Simulation summary

crystal	case	theory	remark	interstitial C E_m ∥ [-101] [eV]	interstitial C E_m ∥ [1-21] [eV]
C diffusion along the coherent interface of Rh(111) with Ru(0001)	matched at 1:1 surface cells, rotated by 0°, Ru strained by -0.6% and -0.6%	DFT (PBEsol)	the same calculation in r2SCAN missed its lab check; an idealized interface	1.76	1.76